DFT results

We ran PBE+D3 on a cubic Na3PS4(001) slab in No. 217 (6.9 Å thick layer) (remark: doubtful: it includes the strain energy of another functional's geometry) and found that its surface formation energy is 0.50 J m⁻².
We ran DFT-PBEsol on a sheet of orthorhombic Ge2SSe in No. 26 (layer count 1) and found that its hole effective mass mh* harmonically averaged over directions is 0.293 m_e.
We ran DFT (LDA) on a hexagonal Mg4SSe3(11-20) slab in No. 187 (4.5 Å thick layer) (remark: doubtful: it includes the strain energy of another functional's geometry) and found that its surface formation energy is 0.53 J m⁻².
When Mg4H7F in Amm2 is calculated with DFT-PBEsol, the lattice parameter along the a axis is 6.035 Å, the b-axis length is 6.334 Å and the unit-cell parameter c is 6.405 Å.
When a neutral vacancy on the tungsten sublattice (V_{W}) (next to 4 Mo, 4 Nb and 6 W) in rhombohedral Nb2W3Mo2 in No. 160 (28-atom host supercell) is calculated with DFT-PBEsol, the average outward displacement of the defect's nearest neighbors is -0.023 Å and the maximum atomic displacement in the host lattice is 0.092 Å.
When a rhombohedral Ru2N(11-20) slab in No. 166 (4.1 Å thick layer) is calculated with WC, the work function Φ is 5.03 eV.
We ran DFT-PBEsol on a neutral Al vacancy in V6AlSb in Pm-3 (32-atom cell) (remark: doubtful) and found that its spin polarization P close to the Fermi level is -6.31 %.
We ran DFT-PBEsol on a cadmium atom occupying a copper lattice site (Cd_{Cu}) in monoclinic CuGaSSe in No. 9 (25% Cd doping, +0.75% biaxial strain in the (001) plane ({001} in the parent tetragonal cell)) and found that its theoretical HOMO-LUMO gap is 0.000 eV.